Computed values

According to rev-vdW-DF2, IrCp(CO)2 adsorbed on Ir(111) precovered with 5.6 NH per nm² (1.61 nm² cell) (remark: the layer rearranges into a lower form than its reference; the layer has a lower arrangement that the search missed; the search may have missed a lower arrangement of the layer) has a q_Bader(ads) of -0.32 e, a Δφ on adsorption of -0.02 eV and a top harmonic vibrational frequency of the adsorbed species of 3164 cm-1. According to LAK on r2SCAN geometries, a Ga atom (bonded to 5 O; to 4 O without the defect; 3.71 Å from the defect) at an O vacancy holding two H (charge +2; as one H on metal and a hydroxyl; the missing O was bonded to 2 Ga and 1 Zn; nearest metals Ga at 1.8 Å, Ga at 1.9 Å, Zn at 2.6 Å, Ga at 2.9 Å and Ga at 3.7 Å) in amorphous indium gallium zinc oxide with an atomic ratio of In:Ga:Zn = 1:4:1 (remark: such values missed their lab check; a learned potential made the glass) has a ⁷¹Ga quadrupolar coupling constant C_Q of 17.8 MHz. At the LAK on r2SCAN geometries level, a Zn atom (bonded to 4 O; 3.03 Å from the defect) at interstitial H (charge -1; as a hydroxyl; nearest metals Zn at 2.4 Å, In at 2.5 Å, Zn at 2.6 Å, In at 2.7 Å and Zn at 2.7 Å) in amorphous indium-zinc oxide (1:2 In:Zn) (remark: such values missed their lab check; a learned potential made the glass; it may ionize in a larger cell; metals trap two of the electrons, and in HSE06 such forms are almost never as stable as charge +1) shows a ⁶⁷Zn C_Q of -7.9 MHz. At the r²SCAN level, an O atom (bonded to 3 Ga; 3.90 Å from the defect) at an O vacancy with two H 3.5 and 4.1 Å away (charge 0; as two H on metals; the missing O was bonded to 1 In and 2 Ga; the metals nearest to the vacant site are Ga at 2.0 Å, In at 2.0 Å, Ga at 2.3 Å, In at 3.0 Å and In at 3.5 Å) in amorphous indium-gallium oxide (1:2 In:Ga) (remark: such values missed their lab check; a learned potential made the glass) shows a ¹⁷O C_Q of 6.62 MHz and an electric field gradient asymmetry parameter of 0.51. According to HSE06, Mo on Sn's site in rutile SnO2 in P42/mnm (charge +1, spin 1/2, about D2h symmetry, nucleus: O with 3 Sn at 2.05 to 2.08 Å, 3.8 Å from the atom with the most spin, mean of 4 alike) has an oxygen-17 hyperfine interaction tensor eigenvalue closest to zero of -5.11 MHz, a ¹⁷O A-tensor eigenvalue of intermediate magnitude of -5.34 MHz, a ¹⁷O principal hyperfine coupling constant (largest in magnitude) of -8.52 MHz and a core-polarization contribution to the ¹⁷O isotropic hyperfine coupling constant of 0.74 MHz. According to ωB97M-V/C-PCM//B3LYP-D4, Si-C bond breaking by F⁻ in the water-solvated Si(OH)3-CH3 cluster model of a low-dielectric-constant organosilicate (2 further explicit waters, etchant at 1 mol/L, associative path) (remark: this method missed its lab check; the change with temperature is unreliable) has a base-10 logarithm of the per-bond Eyring rate in s⁻¹ at 80 °C and an etchant concentration of 1 mol L⁻¹ of -9.3. According to HSE06-D3(BJ)//r2SCAN+rVV10, the reaction O-H* + O-Ta(NtBu)(NEt2)2* → (O)2Ta(NtBu)(NEt2)* + HNEt2 (later ligand exchange; following O-H* + Ta(NtBu)(NEt2)3 → O-Ta(NtBu)(NEt2)2* + HNEt2; the grafted Ta is bonded to two O and one OH of the surface) on hydroxylated monoclinic-phase HfO2(001) at 7.6 bridging OH per nm² (1.06 nm² cell) (remark: r2SCAN+rVV10 missed its lab check on barriers) has an energy barrier of 1.15 eV and a reverse activation energy relative to the adsorbed products of 1.19 eV. According to PBEsol on HSE06 geometries, the Ga_{Hf}-Ti_{Hf} associate in HfZrO4 in #7 (polar orthorhombic phase, Hf and Zr in alternate (001) planes, charge 0, spin 1/2, about C1 symmetry, nucleus: Ti with 7 O at 1.85 to 2.38 Å, part of the defect, 1.85 Å from the atom with the most spin) (remark: a lower, rearranged state exists) has a spin-up minus spin-down electron count in the atom's Voronoi cell of -0.018 electrons.